Formula & Symmetry & System & Theory & Density of electronic states g(E) within roughly 0.4 eV on either side of the Fermi level [states/eV per atom] & Largest local magnetic moment (spin contribution) [Bohr magnetons] & E$_{strain}$ [meV per atom] & Direction-averaged in-plane stress σ$_{ip}$ (positive for tension) [GPa] \\
\hline
NpSi$_{3}$ & P4/mmm & (001) in-plane biaxial strain of +1.6% & HSE06 & 0.424 & 3.245 & 6.606 & 3.276 \\